{"compound": "reaction Ti(N(CH3)2)2Cl2* + H* → Ti(N(CH3)2)2Cl* + HCl* on Si/Ti-terminated C54-TiSi2(131) (axes a < b < c)", "method": "optB88-vdW//rev-vdW-DF2", "remark": "the same calculation in rev-vdW-DF2 missed its lab check; a reactant or product has no intact minimum", "activation barrier from the separately adsorbed reactants [eV]": 1.58}
{"compound": "step IrCl(CO)₃* + Al* → Ir(CO)₃* + AlCl* on Ir(111) with a preadsorbed Al coverage of 11.6 nm⁻²", "system": "1.03 nm² surface supercell", "method": "r2SCAN+rVV10//rev-vdW-DF2", "remark": "the same calculation in rev-vdW-DF2 missed its lab check on clean surfaces' barriers; the surface itself rearranges; an adsorbed state may be short-lived; it may split as it lands; the layer rearranges into a higher form than its reference, and a lower one may exist; the barrier may be too high, as the path starts above the reactants' lowest state; the search may have missed a lower arrangement of the layer; the path may rise further; only an estimate, as no saddle converged", "activation barrier from the separately adsorbed reactants [eV]": 2.07}
{"compound": "surface step Al(CH₃)₃* + RuF₅* → Al(CH₃)₃F* + RuF₄* on the Al/Ru-terminated (110) face of RuAl", "method": "optB88-vdW//rev-vdW-DF2", "remark": "the same calculation in rev-vdW-DF2 missed its lab check; only an estimate, as no saddle converged", "activation barrier from the separately adsorbed reactants [eV]": 0.89}
{"compound": "the reaction Rh(CH2CHCH2)* + O* → Rh(CH2CHCH)* + OH* on Rh(100)", "method": "r2SCAN+rVV10//rev-vdW-DF2", "remark": "the same calculation in rev-vdW-DF2 missed its lab check", "activation barrier from the separately adsorbed reactants [eV]": 1.00}
{"compound": "surface reaction MoO₂I₂* + Al* ⟶ MoO₂I* + AlI* on the Mo(111) slab", "method": "rev-vdW-DF2", "remark": "this method missed its lab check; a bond is so stretched that an adsorbate may be little more than its pieces; the barrier may be far too high, as the path may not begin at the reactant's lowest pose", "activation barrier from the separately adsorbed reactants [eV]": 1.04}
{"compound": "the reaction MoF6* + Si* → MoF5* + SiF* on Si-terminated Mo3Si(110) precovered with 8.9 Si per nm²", "system": "1.35 nm² cell", "method": "r2SCAN+rVV10//rev-vdW-DF2", "remark": "the same calculation in rev-vdW-DF2 missed its lab check on clean surfaces' barriers; the barrier may be far too high, as the path may not begin at the reactant's lowest pose; the barrier may be too low, as DFT didn't follow the whole path; DFT didn't follow the whole path", "activation barrier from the separately adsorbed reactants [eV]": 1.85}
{"compound": "reaction Ru(acac)2(CO)2* + O* → Ru(acac)2(CO)* + CO2* on Ru(0001) precovered with 5.0 O per nm²", "system": "1.59 nm² cell, acac: acetylacetonate", "method": "optB88-vdW//rev-vdW-DF2", "remark": "the same calculation in rev-vdW-DF2 missed its lab check on clean surfaces' barriers; the barrier may be too low, as DFT didn't follow the whole path; DFT didn't follow the whole path", "activation barrier from the separately adsorbed reactants [eV]": 1.53}
{"compound": "surface reaction CHCHCHC* + O* ⟶ CCHCHC* + OH* on the Pt(111) slab", "method": "r2SCAN+rVV10//rev-vdW-DF2", "remark": "the same calculation in rev-vdW-DF2 missed its lab check", "activation barrier from the separately adsorbed reactants [eV]": 1.42}